LDA run on Au2In2Sb (gold indium antimonide) (No. 164) finished: E_f = -0.12 eV/atom
vdW-DF3-opt2 run on RbZnAs (P-6m2) finished: E_f = -0.49 eV/atom
WC run on Ba2SrS3 (barium strontium sulfide) (No. 164) (remark: doubtful: it includes the strain energy of another functional's geometry) finished: E_f = -2.15 eV/atom
LDA run on CaIn2PbI3Br3 (No. 1) (remark: doubtful: it includes the strain energy of another functional's geometry) finished: E_f = -1.19 eV/atom
PET-OMAD-S (machine-learned potential) run on Ti4MoV3C4 (titanium molybdenum vanadium carbide) (No. 160) finished: E_f = -0.56 eV/atom
r2SCAN run on CoPt8 intermetallic (No. 139) (remark: doubtful: two programs disagree under PBEsol) finished: E_f = -0.08 eV/atom
r2SCAN run on Be3MgCd2Se6 (beryllium magnesium cadmium selenide) (No. 5) finished: E_f = -0.89 eV/atom
r2SCAN run on VWRhNi intermetallic (No. 47) finished: E_f = -0.17 eV/atom